Computed values

Within r2SCAN+rVV10, R-3c Ga₂O₃(01-12) with a Pnma YScO₃(110) overlayer is found to have a work of separation of 2.10 J/m², a shortest distance across of 1.87 Å and an interface dipole of -1.34 eV.